Q: What does a collision-limit estimate on ωB97M(2)//PBE0-D3(BJ) give for the gas-phase reaction [GaMe2(OEt)]2 → 2 GaMe2(OEt) (remark: not checked against measurements)?
A: The log10 of an upper bound on the high-pressure rate constant in s⁻¹ (200 °C) is -0.6, the log10 of an upper bound on the high-pressure rate constant in s⁻¹ (300 °C) is 3.0 and the log10 of an upper bound on the high-pressure rate constant in s⁻¹ (400 °C) is 5.6.

Task: estimate the B3LYP-D4/C-PCM result for the aqueous cleavage of the Si-F bond of Si(SiH3)3-F (a cluster model of silicon after a halogen's etch) by OH⁻ (2 further explicit waters, etchant at 1 mol/L, associative path) (remark: this method missed its lab check; rough, as its top isn't a saddle).
Answer: Gibbs energy rise at 25 °C (between the two points that set ωB97M-V's barrier) 34.4 kJ/mol

Q: What does rev-vdW-DF2//r²SCAN+rVV10 give for SiMe2Cl2 adsorbed on bare Ge(100), with buckled dimers (p(2×2)) (coverage 0.78 per nm², reacted: split into SiC2H6Cl (on Ge) and Cl (on Ge), 1 Si-Cl bond opened) (remark: the same calculation in r2SCAN+rVV10 missed its lab check; other products may be lower)?
A: The reactive adsorption energy from the gas (negative if exothermic) is -1.32 eV.

Q: What does transition-state theory on r²SCAN+rVV10 give for the reaction N-H* + SiMe3(NMe2) → N-SiMe3* + HNMe2 (SiMe3(NMe2) = (dimethylamino)trimethylsilane) on (2×1)-reconstructed Si(100) with each dimer capped by one NH2 and one H (NH2 groups all on the same side of the row) (cell footprint 1.18 nm², gas pressure set to 10 Pa) (remark: this method missed its lab check on sticking probabilities)?
A: The log10 of the net rate per site in s⁻¹, ignoring competing reactions (150 °C) is -11.8, the log10 of the net rate per site in s⁻¹, ignoring competing reactions (250 °C) is -10.1, the log10 of the net rate per site in s⁻¹, ignoring competing reactions (350 °C) is -8.8 and the log10 of the net rate per site in s⁻¹, ignoring competing reactions (450 °C) is -7.9.

Q: What does DD-PBE0 on HSE06 geometries give for V_Si-H_i in quartz (silica) (P3221, no. 154) (charge 0, spin 1/2, about C1 symmetry, nucleus: Si with 4 O at 1.60 to 1.62 Å, 3.6 Å from the atom with the most spin) (remark: the isotropic part lacks core polarization)?
A: The isotropic ²⁹Si hyperfine coupling a is -0.17 MHz and the axial ²⁹Si hyperfine coupling b (A∥ = a + 2b) is -0.30 MHz.

Q: What does optB88-vdW//rev-vdW-DF2 give for the reaction Ti(CH3)(NH)Cl3* → Ti(CH3)Cl3* + NH* on N/Ti-terminated TiN(100) (remark: the same calculation in rev-vdW-DF2 missed its lab check; the barrier may be too low, as DFT didn't follow the whole path)?
A: The activation barrier from the adsorbed reactant is 1.96 eV.

Q: What does hybrid DFT (HSE06) give for interstitial O in amorphous InGaZnO4 of low density (5.24 g/cm³) (at a site where it rests at charge 0 as a peroxide ion, with O bonded to Ga at 1.93 Å, Zn at 2.25 Å, In at 2.48 Å, and O bonded to Zn at 2.11 Å, In at 2.15 Å, Zn at 2.38 Å) (remark: a learned potential made the glass; not checked against measurements, and a related check on crystals missed; one site in one model)?
A: The transition level above valence band (0/-2) is 1.50 eV.

Q: What does optB88-vdW//r²SCAN+rVV10 give for the reaction Ru(tmm)(CO)3 → Ru(tmm)(CO)2* + CO* (with further changes of bonds; Ru(tmm)(CO)3 = tricarbonyl(trimethylenemethane)ruthenium) on bare C54 TiSi2(001) surface (surface cell area 1.57 nm²) (remark: r2SCAN+rVV10 missed its lab check on barriers; a higher saddle may lie on the way; other bonds change too; the slab has a lower form)?
A: The activation barrier (from the adsorbed state) is 0.46 eV and the transition-state energy (relative to the separated reactants) is -2.18 eV.

Task: estimate the DFT (r2SCAN) result for an O atom (neighbours Ga at 1.82 Å (which has 4 O), Ga at 1.90 Å (5 O), Ga at 1.97 Å (5 O)) in a-Ga2O3 (defect-free, melt-quenched sample 3) (remark: not checked against measurements; a learned potential made the glass).
Answer: initial-state O 1s binding-energy shift (relative to its element's mean in the defect-free film) -0.26 eV

Q: What does DFT (r2SCAN) give for cubic iridium (Ir) (Fm-3m, no. 225) ((100) biaxial tension, equal in-plane strains, zero out-of-plane normal stress)?
A: The stiffness of the softest long-wavelength acoustic wave (at 6% biaxial strain) is 106.8 GPa.

Q: What does transition-state theory on r²SCAN+rVV10 give for the reaction MoO2Cl2 → MoO2Cl* + Cl* at a full inhibitor layer of isopropanol (bound by iPrOH → C3H7O* + ½ H2; 3.9 per nm²), less one molecule per cell, on bare Mo(110) (1.54 nm² cell, gas at 10 Pa) (remark: not checked against measurements; an upper limit; with estimated vibrations)?
A: The log10 of the reaction probability per collision (400 °C) is 0.0.

Q: What does r²SCAN+rVV10//rev-vdW-DF2 give for the reaction Mo((CH3)3CN)(N(CH3)2)2* → Mo((CH3)3CN)(N(CH3)2)* + N(CH3)2* on Si-terminated hexagonal MoSi2(10-11) (remark: this method puts whole depositions too far uphill)?
A: The reaction energy (each species adsorbed separately) is -0.79 eV.

Task: estimate the transition-state theory on r²SCAN-D4//PBE0-D3(BJ) result for the gas-phase reaction Hf(OEt)4 + NH3 → Hf(NH2)(OEt)3 + EtOH (remark: not checked against measurements; the saddle lies below the separated products; the barrier from the reactants' complex may be much higher).
Answer: log10 of the rate per molecule in s⁻¹ under 100 Pa of the co-reactant (200 °C) -3.2, log10 of the rate per molecule in s⁻¹ under 100 Pa of the co-reactant (300 °C) -2.4 and log10 of the rate per molecule in s⁻¹ under 100 Pa of the co-reactant (400 °C) -1.9

Task: estimate the DFT (r2SCAN) result for an O atom (bonded to 1 In and 3 Zn; 2.93 Å from the defect) at an O vacancy (charge +2; the missing O was bonded to 1 In and 3 Zn; nearest metals In at 2.3 Å, Zn at 2.4 Å, Zn at 2.5 Å, Zn at 2.7 Å and Zn at 3.3 Å) in In-Zn-O in the amorphous phase (In:Zn at. ratio 1:2) (remark: such values missed their lab check; a learned potential made the glass).
Answer: quadrupole coupling C_Q of ¹⁷O -2.03 MHz and field-gradient asymmetry η 0.73

Task: estimate the r²SCAN+rVV10 result for a vacuum-separated ZrO2 (001) slab containing 12 cation planes and constructed from the non-centrosymmetric orthorhombic structure (space group Pca2_1) (P ∥ c, F⁻(ads) on the P+ face and substitutional F_O on the P− face, 1 of each per 27 Å² cell) (remark: not checked against measurements).
Answer: mean bond length of F bound to 2 cations (at the polarization's positive face) 2.25 Å, mean Bader charge of F bound to 2 cations (at the polarization's positive face) -0.79 e, mean bond length of O bound to 2 cations (at the polarization's positive face) 2.02 Å, mean Bader charge of O bound to 2 cations (at the polarization's positive face) -1.29 e, mean bond length of O bound to 3 cations (at the polarization's positive face) 2.17 Å and mean Bader charge of O bound to 3 cations (at the polarization's positive face) -1.26 e

Q: What does ωB97X-D3(BJ) give for the gas-phase ligand exchange AlH(CH3)2 + Al(C2H5)3 → Al(C2H5)(CH3)2 + AlH(C2H5)2?
A: The Al-C distance (new bond in the first product) is 1.96 Å, the Al-C Mayer bond order (new bond in the first product) is 1.01, the Hirshfeld charge on the Al in the first product is 0.58 e, the Al-H distance (new bond in the second product) is 1.60 Å, the Al-H Mayer bond order (new bond in the second product) is 0.95 and the Hirshfeld charge on the Al in the second product is 0.54 e.

Q: What does transition-state theory on ωB97M-V//r²SCAN+rVV10 give for bis(dimethylamino)dimethylsilane adsorbed on amorphous TiO2 with 4.1 OH/nm² (surface cell area 1.46 nm²) (remark: not checked against measurements; one patch of a glass that a learned potential made)?
A: The Arrhenius activation energy of molecular desorption (250 °C) is 1.22 eV, the log10 of the rate constant of molecular desorption in s⁻¹ (150 °C) is 6.2, the log10 of the rate constant of molecular desorption in s⁻¹ (250 °C) is 9.0, the log10 of the rate constant of molecular desorption in s⁻¹ (350 °C) is 10.8 and the log10 of the rate constant of molecular desorption in s⁻¹ (450 °C) is 12.2.

Task: estimate the PBE0-D3(BJ)//ωB97X-D3(BJ) result for the vapor-phase conversion of SnCl4 and BH3 into SnHCl3 and BH2Cl by exchange of ligands (remark: not checked against measurements).
Answer: activation enthalpy at 298 K (from separated reactants, singlet path) -14.6 kJ/mol

Q: What does RPBE//r²SCAN+rVV10 give for the reaction N-SiH(NMe2)2* + N2H4 → N-SiH(NMe2)(NHNH2)* + HNMe2 (co-reactant's ligand exchange; following N-H* + SiH(NMe2)3 → N-SiH(NMe2)2* + HNMe2; the grafted Si is bonded to one NH of the surface) on β-Si3N4 (0001) surface with NH2 and NH densities of 6.0 and 6.0 nm⁻², respectively (1.50 nm² supercell) (remark: r2SCAN+rVV10 missed its lab check on barriers; a higher saddle may lie on the way)?
A: The activation barrier (from the adsorbed state) is 1.71 eV, the transition-state energy (relative to the separated reactants) is 1.76 eV, the reverse barrier (from the adsorbed products) is 1.63 eV and the overall barrier (largest rise from any state to a later one, desorption included) is 1.76 eV.

Q: What does r²SCAN+rVV10 give for oxygen-deficient Al-doped rutile TiO2 (2 Ti-site Al and 1 O vacancy in 16 f.u.) (lowest arrangement found, (110) film strained 50% of the way to the lattice of IrO2, space group Cm) (remark: not checked against measurements; the rutile cell can't hold a distortion that may lower it; for one orientation of the dopants)?
A: The mean bond length of Al is 1.915 Å, the shortest bond of Al is 1.893 Å, the effective coordination number of Al is 6, the largest displacement of Al from its ideal site is 0.07 Å, the mean bond length of Ti is 1.940 Å and the shortest bond of Ti is 1.759 Å.

Q: What does transition-state theory on optB88-vdW//r²SCAN+rVV10 give for the reaction Ru(dmbd)(CO)3 → Ru(dmbd)(CO)2* + CO* (Ru(dmbd)(CO)3 = tricarbonyl(2,3-dimethylbutadiene)ruthenium) at a full inhibitor layer of acetic acid (bound by AcOH → C2H3O2* + ½ H2; 7.6 per nm²) on Ru (0001), bare (cell footprint 1.57 nm², gas pressure set to 10 Pa) (remark: not checked against measurements; a surface atom is drawn up, over an unknown barrier; from a constrained structure, not a true saddle; other bonds change too; the final products' energy is unknown; the inhibitors move aside, over an unknown barrier; the top may be a constrained point on the way into the layer; with estimated vibrations)?
A: The log10 of the net rate per site in s⁻¹, ignoring competing reactions (150 °C) is -57.9, the log10 of the net rate per site in s⁻¹, ignoring competing reactions (250 °C) is -47.4 and the log10 of the net rate per site in s⁻¹, ignoring competing reactions (350 °C) is -40.2.

Task: estimate the ωB97M-V without VV10//ωB97X-D3(BJ) result for gaseous AsH2(OiPr) (name: isopropoxyarsine) (remark: not checked against measurements).
Answer: mean static electronic polarizability 11.2 Å³

Q: What does LAK ΔSCF on r²SCAN geometries give for an O atom (bonded to 4 Hf at 2.05 to 2.22 Å; 2.6 Å from the defect's centre; 4.5 Å into the monoclinic HfO2(010) from the electrode's outer plane) at interstitial O (2.0 Å into the monoclinic HfO2(010) from the electrode's outer plane) in a stack of TiN(001)/m-HfO2(010)/TiN(001) (+3.7 O/nm²) (remark: atoms' shifts narrowly missed their lab check; one small model of the interface; includes a wider rearrangement of the stack)?
A: The core-level O 1s binding-energy shift (relative to the same atom without the defect) is 0.32 eV.

Task: estimate the DFT (r2SCAN) result for Σ3 [1-10] asymmetric tilt grain boundary with (55-7)/(-1-13) boundary planes in fcc Ag (remark: not checked against measurements; may depend on the cell's size).
Answer: work of separation to the crystal's plain, relaxed faces 1.69 J/m²

Q: What does rev-vdW-DF2//r²SCAN+rVV10 give for the reaction Br* + H* → HBr (ligand's removal by adsorbed hydrogen; following HBr → Br* + H*) on bare W(110) facet (1.13 nm² supercell) (remark: not checked against measurements)?
A: The reaction energy (to the separated products) is 2.91 eV.

Q: What does CCSD(T)//PBE0-D3(BJ) give for the gas-phase reaction SnH3(NEt2) → SnH3 + NEt2 (remark: not checked against measurements)?
A: The bond dissociation enthalpy at 298 K is 254.7 kJ/mol.

Task: estimate the HISS result for oxygen interstitial near the heterointerface of an amorphous Al2O3 film on amorphous InGaZnO4 (2.3 Å from interface 1 in a-InGaZnO4, bonded to 2 O for q = +2 and to 2 Ga + 1 Zn for q = -2, E_F at the VBM of a-InGaZnO4, relative to O2 molecules) (remark: one site in one model; the defect moves or rebonds away from this site; not checked against measurements).
Answer: formation energy (charge 0) 0.56 eV

Task: estimate the B2GP-PLYP-D3(BJ)//ωB97X-D3(BJ) result for the gas-phase dissociative ionization e⁻ + GaFCl2 → GaCl2⁺ + F + 2 e⁻ (remark: not checked against measurements).
Answer: thermochemical threshold energy at 0 K 13.28 eV

Task: estimate the r²SCAN+rVV10 result for atomic Cl adsorbed on bare tetragonal W2N(001), of the β-Mo2N type (coverage 0.68 per nm²) (remark: the surface is metastable, as it has a lower form).
Answer: deformation energy of the surface 0.13 eV, interaction energy of the deformed adsorbate and surface -4.69 eV, nonlocal dispersion term of the adsorption energy -0.17 eV, zero-point energy change on adsorption 0.03 eV and highest harmonic wavenumber of the adsorbate 250 cm-1

Q: What does ωB97M-V/SMD//B3LYP-D4 with no outer waters give for the [Pd(C2H3N3)(OH)(H2O)2]⁺ cation in water (square planar, singlet, ligand bound by 1 ring N, protonated at ring N; ligand, in any protonation state: 1,2,4-triazole)?
A: The Wiberg bond order from Pd to the ligand's ring N is 0.43, the Wiberg bond order from Pd to hydroxide is 0.55 and the Wiberg bond order from Pd to water is 0.24.

Task: estimate the ωB97X-D3(BJ) result for gaseous SiEtCl⁻ (doublet, anion of: chloro(ethyl)silicon).
Answer: Si-C distance (center to ligand) 1.944 Å, Si-Cl distance 2.247 Å and C-Si-Cl angle 95 degrees

Task: estimate the r²SCAN+rVV10 result for the etch step *OH + *OH → *O + H2O(g) (H2O forming from OH and a neighbouring OH; once the site has reacted with 2 HF) on MgO(100) (clean surface) (cell area 1.41 nm²) (remark: not checked against measurements; the initial surface may have a lower form).
Answer: reaction energy (to the separated products) 1.39 eV and reaction energy (to the adsorbed products, before desorption) -0.18 eV